Formula  Symmetry  Case  Functional  Remark  Result
(010)-oriented Al5P2As2Sb surface  Cm, monoclinic  6.0 Å slab  PET-OMAD-S (machine-learned potential)  -  E_surf 0.83 J/m^2
TiRu3RhAl3  P4mm  -  HSE  doubtful: it includes the strain energy of another functional's geometry  enthalpy of formation -1.01 eV atom⁻¹